Simulation summary

Q: What does r²SCAN give for Te_Br in BaHOBr [Pnma, orthorhombic] (1 in 8)?
A: The calculated widest gap in the density of states around EF is 3.169 eV and the calculated HOMO-LUMO energy gap ΔEHL is 0.754 eV.

Q: What does PBEsol+D3(BJ) give for Al8Mg3Ca [P3m1, trigonal]?
A: The N(E) within ~0.4 eV of EF is 0.435 states/eV per atom.

Task: estimate the optB88-vdW result for In_Zn× in InZnCa [Pnma, orthorhombic] (24-atom cell, from the pure elements) (remark: doubtful: it includes the strain energy of another functional's geometry).
Answer: energy of formation 0.1 eV

Task: estimate the r2SCAN+rVV10 result for a (100) slab of AlB5N6 [C2, monoclinic] (11.9 Å film).
Answer: electron affinity (EA) 4.5 eV

Q: What does HISS give for a (001) slab of MnCr5Ta6 [Immm, orthorhombic] (6.5 Å film)?
A: The calculated VBM–CBM gap is 0.0 eV.

Q: What does GGA-PBEsol give for Fe5Ni7 [Cmmm]?
A: The a-axis lattice constant is 4.934 Å, the lattice parameter b is 14.86 Å, the unit-cell parameter c is 3.507 Å, the mass per unit volume is 8.914 g/cm^3, the average distance from each atom to its closest neighbor is 2.463 Å and the mean bond length at the Fe site for 12-fold coordination is 2.477 Å.

Q: What does GGA-PBEsol give for a (110) slab of MoWTa2 [P4/mmm, tetragonal] (9.1 Å film)?
A: The vacuum work function is 4.8 eV.

Task: estimate the r²SCAN result for a (100) slab of ZnLaCa [I4mm, tetragonal] (9.0 Å film).
Answer: N(E) within ~0.2 eV of EF 1.117 states/eV per atom

Q: What does HSE give for the (010) surface of CdSiN2 [Pna21] (13.3 Å film)?
A: The electron affinity (EA) is 3.5 eV.

Task: estimate the r2SCAN+SOC result for Nb_Ge in Cu2GeTe3 [Cm, monoclinic] (1 in 5).
Answer: N(E) within ~0.4 eV of EF 0.267 states/eV per atom

Task: estimate the DFT-LDA result for a (11-20) slab of AlAgY [P-6m2, hexagonal] (11.4 Å film) (remark: doubtful: the cells may differ in a second way, such as a distortion that only some of them made, so their differences needn't come from the stated change).
Answer: vacuum work function 4.0 eV

Q: What does MACE-MPA-0 (machine-learned potential) give for SnGeSiO6 [P312]?
A: The formation energy is -2.1 eV per atom.